DFT results

MACE-MPA-0 (machine-learned potential) run on AlB3N3Sb (space group #160) finished: arithmetic mean of the Voigt and Reuss shear moduli = 55.86 GPa, isotropic Young's modulus in the Voigt–Reuss–Hill (VRH) scheme = 154.0 GPa, second-order elastic constant C11 = 366.7 GPa, second-order elastic constant C12 = 179.2 GPa, second-order elastic constant C13 = 103.7 GPa, second-order elastic constant C33 = 397.6 GPa
r2SCAN run on AgGaSeTe (space group #24) finished: arithmetic mean of the Voigt and Reuss shear moduli = 16.74 GPa, isotropic Young's modulus in the Voigt–Reuss–Hill (VRH) scheme = 45.18 GPa, Hill-averaged Poisson ratio = 0.350, longitudinal acoustic velocity (polycrystalline average) = 3.545 km/s, S-wave velocity of the polycrystalline material = 1.704 km/s
PET-MAD-S 1.6+D3(BJ) (machine-learned potential) run on Ba2SrCaO4 (space group P2/m) finished: arithmetic mean of the Voigt and Reuss shear moduli = 50.91 GPa, isotropic Young's modulus in the Voigt–Reuss–Hill (VRH) scheme = 127.4 GPa, Hill-averaged Poisson ratio = 0.251, longitudinal acoustic velocity (polycrystalline average) = 5.345 km/s, S-wave velocity of the polycrystalline material = 3.082 km/s, Debye temperature derived from elastic moduli = 388.3 K
SevenNet-0 (machine-learned potential) run on P2ScTa (space group #123) finished: arithmetic mean of the Voigt and Reuss shear moduli = 41.16 GPa, isotropic Young's modulus in the Voigt–Reuss–Hill (VRH) scheme = 113.0 GPa, second-order elastic constant C11 = 204.3 GPa, second-order elastic constant C12 = 173.6 GPa, second-order elastic constant C13 = 77.72 GPa, second-order elastic constant C33 = 264.4 GPa
PET-OMat-S (machine-learned potential) run on Mo6NbTaTi4 (space group #8) finished: arithmetic mean of the Voigt and Reuss shear moduli = 48.68 GPa, isotropic Young's modulus in the Voigt–Reuss–Hill (VRH) scheme = 134.2 GPa, highest Γ-point phonon frequency of the simulation cell = 266.8 1/cm, formation energy referenced to the Amm2 phases of Ti2NbMo3 and Ti2TaMo3 = 0.167 meV per atom, Hill-averaged Poisson ratio = 0.378, longitudinal acoustic velocity (polycrystalline average) = 5.306 km/s
PBEsol run on half-Heusler AsCoTi (space group #216) finished: arithmetic mean of the Voigt and Reuss shear moduli = 97.25 GPa, isotropic Young's modulus in the Voigt–Reuss–Hill (VRH) scheme = 247.4 GPa, second-order elastic constant C11 = 303.7 GPa, second-order elastic constant C12 = 119.3 GPa, second-order elastic constant C44 = 100.8 GPa
PET-MAD-S 1.6 (machine-learned potential) run on GaAlBP3 (space group P3m1) finished: arithmetic mean of the Voigt and Reuss shear moduli = 65.46 GPa, isotropic Young's modulus in the Voigt–Reuss–Hill (VRH) scheme = 160.6 GPa, second-order elastic constant C11 = 179.6 GPa, second-order elastic constant C12 = 51.79 GPa, second-order elastic constant C13 = 45.23 GPa, second-order elastic constant C33 = 242.5 GPa
MACE-MPA-0 (machine-learned potential) run on Hf2N4NbTa (space group #156) finished: arithmetic mean of the Voigt and Reuss shear moduli = 166.9 GPa, isotropic Young's modulus in the Voigt–Reuss–Hill (VRH) scheme = 425.1 GPa, second-order elastic constant C11 = 568.2 GPa, second-order elastic constant C12 = 206.1 GPa, second-order elastic constant C13 = 196.3 GPa, second-order elastic constant C33 = 488.4 GPa
EAM (force field) run on Ta4WMo (space group Amm2) finished: arithmetic mean of the Voigt and Reuss shear moduli = 85.44 GPa, isotropic Young's modulus in the Voigt–Reuss–Hill (VRH) scheme = 226.3 GPa, highest Γ-point phonon frequency of the simulation cell = 209.2 1/cm, formation energy referenced to the Cmmm phases of W5Mo and Ta5Mo = -5.613 meV per atom, Hill-averaged Poisson ratio = 0.325, longitudinal acoustic velocity (polycrystalline average) = 4.509 km/s
Stillinger-Weber (force field) run on Cd3S4TeZn2 (space group #44) finished: arithmetic mean of the Voigt and Reuss shear moduli = 34.50 GPa, isotropic Young's modulus in the Voigt–Reuss–Hill (VRH) scheme = 89.29 GPa, highest Γ-point phonon frequency of the simulation cell = 446.3 1/cm, Hill-averaged Poisson ratio = 0.294, longitudinal acoustic velocity (polycrystalline average) = 4.891 km/s, S-wave velocity of the polycrystalline material = 2.642 km/s
PET-OMAD-S (machine-learned potential) run on BaPtZn3 (space group #107) finished: arithmetic mean of the Voigt and Reuss shear moduli = 19.89 GPa, isotropic Young's modulus in the Voigt–Reuss–Hill (VRH) scheme = 53.86 GPa, second-order elastic constant C11 = 90.41 GPa, second-order elastic constant C12 = 34.59 GPa, second-order elastic constant C13 = 54.71 GPa, second-order elastic constant C33 = 86.12 GPa
MACE-MPA-0 (machine-learned potential) run on Cu2LaPt2 (space group #123) finished: arithmetic mean of the Voigt and Reuss shear moduli = 23.26 GPa, isotropic Young's modulus in the Voigt–Reuss–Hill (VRH) scheme = 64.95 GPa, second-order elastic constant C11 = 150.3 GPa, second-order elastic constant C12 = 43.50 GPa, second-order elastic constant C13 = 108.5 GPa, second-order elastic constant C33 = 195.8 GPa